Calculated properties

We ran MACE-MPA-0 (machine-learned potential) on Ru2IrCo in I4/mmm and found that its formation energy is 0.07 eV/atom.
When the palladium platinum arsenide PdPtAs₄ in P1̄ (superlattice with 1/1 periodicity) is calculated with PBE (remark: doubtful: it includes the strain energy of another functional's geometry), the formation energy is -0.30 eV/atom.
We ran PET-OMat-S (machine-learned potential) on EuSrAgAuAs₂ in P3m1 (superlattice with 1/1 periodicity) and found that its formation energy is -0.86 eV/atom.
When TiMoSSe2Te in Pm (2 + 2 superlattice) is calculated with r2SCAN+D3(BJ), the formation energy is -0.89 eV/atom.
We ran SevenNet-0 (machine-learned potential) on the lanthanum scandium aluminum oxide La₂ScAlO₆ in P4/mmm (superlattice with 1/1 periodicity) and found that its formation energy is -3.35 eV/atom.
We ran PET-MAD-S 1.6 (machine-learned potential) on ordered InP₀.₅Sb₀.₅ in P4̄m2 and found that its formation energy is -0.25 eV/atom.
We ran revPBE on NiPd intermetallic in P4/nmm (superlattice with 2/2 periodicity) (remark: doubtful: it includes the strain energy of another functional's geometry) and found that its formation energy is 0.05 eV/atom.
When In₃As₂P in P3m1 is calculated with PBE (remark: doubtful: it includes the strain energy of another functional's geometry), the formation energy is -0.22 eV/atom.
We ran PET-MAD-S 1.6 (machine-learned potential) on AlInGaP2As in Pmm2 (2 + 2 superlattice) and found that its formation energy is -0.51 eV/atom.
When a nanosheet of GeBiSbS₄ is calculated with rev-vdW-DF2, the formation energy is -0.32 eV/atom.
When AgAuCu₂Sn₂ intermetallic in P4/mmm (superlattice with 2/2 periodicity) is calculated with MACE-MPA-0 (machine-learned potential), the formation energy is -0.02 eV/atom.
We ran LDA on ordered NiGa₀.₅Al₀.₅ in P4/mmm (remark: doubtful: it includes the strain energy of another functional's geometry) and found that its formation energy is -0.54 eV/atom.